DFT results

Ru2PtGa3 in P4/mmm
functional: LDA
remark: doubtful: it includes the strain energy of another functional's geometry
ΔH_f: -0.43 eV/atom

tetragonal Co2HfNi2Zn2Zr in P-4m2
functional: PBEsol+DMFT
largest long-lived d-shell local moment in the paramagnetic state: 0.317 Bohr magnetons
maximum instantaneous local moment of a d shell: 1.416 Bohr magnetons
quasi-particle mass in units of the bare band mass: 1.396

rhombohedral CdPb2SnTe4 in R3m, R3m-ordered, unlike-pair fraction 10%
functional: r2SCAN
atomic volume: 32.4 Å³/atom

Ga2AlBP3Sb in P3m1
functional: PBEsol+D3(BJ)
near-Fermi-level density of states (DOS, window half-width ≈ 0.2 eV): 0.141 states/eV per atom